First-principles data

Within PBEsol, rock-salt MgO with 2 Cd for Mg in 16 formula units (one quasi-random cell, stress-free, space group Fmmm, pseudocubic axes a ≤ b ≤ c, single domain at 0 K and fixed strain) (remark: not checked against measurements; r2SCAN+rVV10 misses the rise in permittivity seen in real (Be,Mg)O films) is found to have a permittivity between fields of ±1 MV/cm (along c) of 12.6, a polarization induced by 1 MV/cm (along c) of 1.02 μC/cm² and an energy density stored at 1 MV/cm (along c) of 0.51 J/cm³.
An F atom (in FS; bonded to S) of reacted SF4 (split into FS (on Co and Si) and 3 × F (on Si)) on clean CoSi2(111) with the surface stacking sequence Si/Co/Si (areal coverage of 0.91 per square nanometer) was studied in RPBE ΔSCF on r2SCAN+rVV10 geometries (remark: not checked against measurements; other products may be lower), where its core-level F 1s binding-energy shift (relative to F bonded to S in gaseous SF4, a mean over 4 such atoms, after adding the adsorbate-free surface's work function) equals -4.33 eV.
Within PBEsol ΔSCF on r2SCAN+rVV10 geometries, a C atom (in C6H7; bonded to 3 C, and to Ni of the surface) of reacted Pt(MeCp)Me3 (split into C2H6Pt (on Ni and Si), C6H7 (on Ni and Si) and CH3 (on Si)) on clean NiSi(010) (Pnma setting, b the shortest axis) (areal coverage of 0.89 per square nanometer) (remark: its lab check passed, but had no case like this; the thin slab distorts; the surface is metastable, as it has a lower form; other products may be lower) is found to have a core-level C 1s binding energy (from the Fermi level, calibrated to one measured line) of 284.66 eV.
Within r2SCAN+rVV10, polar orthorhombic (Pca21) HfO2 with Y on 9.38% of the cation sites and V on 9.38% of the cation sites (stress-free, one quasi-random Hf26Y3V3O64 cell) is found to have an effective coordination number of Y of 6.6, a mean bond length of Y of 2.262 Å, an effective coordination number of Hf of 6.3, a mean bond length of Hf of 2.115 Å, an effective coordination number of V of 4.7 and a mean bond length of V of 1.834 Å.
Ti replacing Ga in ZB gallium arsenide (S = 1 center with charge -1, pseudo-Td symmetry) was studied in PBEsol on HSE06 geometries, where its net spin on all the As atoms equals 0.26 electrons, its net spin on all the Ga atoms equals 0.26 electrons and its net spin on all the Ti atoms equals 1.48 electrons.
An O atom (bonded to 3 In; 3.10 Å from the defect) at an O vacancy holding one H (charge -1; as H on metal; the missing O was bonded to 2 In and 2 Ga; nearest metals Ga at 1.7 Å, Ga at 1.9 Å, In at 2.9 Å, In at 3.4 Å and In at 3.4 Å) in amorphous oxide with a metal composition of In:Ga:Zn = 3:2:1 was studied in r2SCAN (remark: not checked against measurements; a learned potential made the glass; it may ionize in a larger cell; metals trap two of the electrons, and in HSE06 such forms are almost never as stable as charge +1; includes a lasting rearrangement of the glass; without the cell's charged background, about 0.2 eV higher per unit of positive charge; with the core hole its sign may differ), where its initial-state O 1s binding-energy shift (relative to its element's mean in the defect-free film) equals 0.00 eV and its initial-state O 1s binding-energy shift (relative to the same atom without the defect) equals 0.21 eV.
Within ωB97M-V/SMD//B3LYP-D4, the second transition state in the aqueous cleavage of the Hf-O bond of Hf(OH)3-OAl(OH)2(H2O) (a cluster model of doped or mixed HfO2) by F⁻ (3 further explicit waters, etchant at 1 mol/L, a path on which the metal first binds the new group; at this point: Hf-O breaks) is found to have a Hf-O Wiberg bond order (bond to the leaving group) of 0.12.
Within LDA, tetragonal (P42/nmc) Hf0.5Zr0.5O2 with Mg on 6.25% of the cation sites and compensating vacancies on 3.12% of the O sites (clamped to the polar phase's (001) plane at -2% biaxial strain, in its own lowest orientation, one quasi-random Hf15Zr15Mg2O62 cell) (remark: the same calculation in r2SCAN+rVV10 missed its lab check) is found to have an energy relative to the polar Pca21 film of -22.7 meV per formula unit.